Simulation summary

Calculations on trigonal Mg2CdHgTe4 (P3m1) with HSE06 hybrid DFT yield a calculated widest gap near the Fermi level of 1.335 eV and a calculated gap between filled and empty levels of 1.335 eV.

With HSE06 hybrid DFT, we obtain for Co substituting for Ni in Mg2Sc3Ni3 (P63/mcm) (1 in 12) a density of states within about 0.4 eV of the Fermi level of 0.612 states/eV per atom.

Calculations on orthorhombic HfNb2B4 (Immm) with OFR2 yield a volume of 10.7 Å³ per atom.

Calculations on CSn2Pb (Pmn21) with PET-OMat-S (machine-learned potential) (remark: doubtful: the cell and its end members may not have kept one structure) yield an energy of mixing from CPb3 and CSn3 in the Pmmn structure of -12.18 meV/atom.

Calculations on the monoclinic Ga5P3As2 (100) surface (C2) (13.1-Å-thick slab) with PET-OMat-S (machine-learned potential) yield a surface energy of 0.98 J/m².

Calculations on the orthorhombic TiSnS2Se2 (110) surface (Imm2) (5.1-Å-thick slab) with optB88-vdW (remark: doubtful) yield a work function of 5.15 eV.

Calculations on a Sn dopant on a Ta site in D022 TaPd3 (I4/mmm) (Sn doping level: 20%) with SCAN+rVV10 yield a density of states within about 0.4 eV of the Fermi level of 0.384 states/eV per atom.

With MS-PBEl, we obtain for a neutral Mo antisite on the Se site (3-fold site) in Chevrel phase CeMo6Se8 (30-atom cell, chemical potentials of the pure elements) (remark: doubtful: it includes the strain energy of another functional's geometry) a defect formation energy of 4.87 eV.

With r2SCAN meta-GGA, we obtain for a Re dopant on a Ge site in orthorhombic Ge2N2O (Cmc21) (Re doping level: 25%) a net spin moment of the cell of 1 μB.

Calculations on CoNiAuCuN (Pmmm) with AM05 yield a density of states within about 0.4 eV of the Fermi level of 0.768 states/eV per atom, a spin polarisation near the Fermi level of -43.62 % and a largest spin moment on one atom of 1.148 μB.

Calculations on the tetragonal Nb2Fe (100) surface (I4/mcm) (9.0-Å-thick slab) with HSE06 hybrid DFT yield a net moment of 0.30 μB per atom.

Calculations on triclinic NaMoO2 (P-1) with DD-r2SCANH yield a calculated widest gap near the Fermi level of 1.847 eV and a calculated gap between filled and empty levels of 1.847 eV.

Calculations on As substituting for O (site 3 of 4) in Bi2GeO5 (Cm) (1 in 20) with DFT (PBEsol) yield a substitution energy of 4.71 eV.

Calculations on AsSe2 (C2) with HSE06+D3 yield a calculated band gap of 1.91 eV.

Calculations on monoclinic ZrTiSe4 (P2/m) with rVV10 yield a lattice constant a of 6.110 Å, a lattice constant b of 3.706 Å and a lattice constant c of 6.426 Å.

With r2SCAN meta-GGA, we obtain for a Ta dopant on a W site (next to 4 Mo and 4 W) in cubic NbW2Mo (F-43m) (sublattice concentration 1/16) a substitution energy of -0.19 eV.

Calculations on orthorhombic IrMoO5 (Amm2) with r2SCAN meta-GGA yield a lattice constant a of 3.749 Å, a lattice constant b of 3.909 Å and a lattice constant c of 12.36 Å.

With HSEsol, we obtain for the orthorhombic PbBiO2Cl (110) surface (Cmcm) (10.2-Å-thick slab) an electron affinity of 2.76 eV.

Calculations on the (010) surface of Cu2HfS3 (P21/m) (5.5 Å film) with r2SCAN+D3(BJ) yield an ionization potential of 5.22 eV.

Calculations on monoclinic Ag2HgSiOSe3 (Cm) with BEEF-vdW yield a calculated band gap of 0.31 eV.

With HISS, we obtain for the monoclinic Pd3Cu7 (100) surface (C2/m) (6.4-Å-thick slab) (remark: doubtful: it includes the strain energy of another functional's geometry) a surface energy of 1.52 J/m².

With DFT (PBEsol), we obtain for Zr2Ti3C5 (Immm) a density of states within about 0.2 eV of the Fermi level of 0.151 states/eV per atom.

With r2SCAN meta-GGA, we obtain for the (010) surface plane of scrutinyite (lead(IV) oxide) (11.9-Å-thick slab) an electron affinity of 7.12 eV.

With DFT-LDA, we obtain for tetragonal YScRh2Te2 (P-4m2) a calculated band gap of 0.31 eV.